With r2SCAN shifted to the HSE06 gap, we obtain for CuGaF6 [R-3, #148] a refractive index at long wavelengths of 1.69, an electronic permittivity of 2.85, a refractive index at 589 nm of 1.74, a birefringence at long wavelengths of 0.022, a birefringence at 589 nm of 0.028 and a Abbe number of 16.
Calculations on Hg2Ni2OF6 [Fd-3m, #227] with r2SCAN+U yield a mean electron mass of 0.44 electron masses.
Calculations on Sr2GdCu2RuO8 [P4/mbm, #127] with r2SCAN+U yield a net moment of 0.00 μB per atom.
Calculations on Li2CaPbBr6 [R3, #146] with r2SCAN+rVV10 shifted to the HSE06 gap yield a refractive index at 589 nm (across c) of 2.03 and a refractive index at 589 nm (along c) of 1.99.